First-principles data

At the r2SCAN meta-GGA level, body-centered cubic Sr shows an elastic constant C44 of 9.78 GPa and a Poisson's ratio (Hill average) of 0.347. Measurements on Sr (fcc, Fm-3m) find a Poisson's ratio of 0.28 (polycrystal).

According to PET-OMat-S (machine-learned potential), LaInGe (space group #187) has an elastic constant C44 of 38.43 GPa, a Poisson's ratio (Hill average) of 0.326, a longitudinal speed of sound in a polycrystal of 3.594 km/s, a transverse speed of sound in a polycrystal of 1.828 km/s and an elastic Debye temperature of 204.0 K.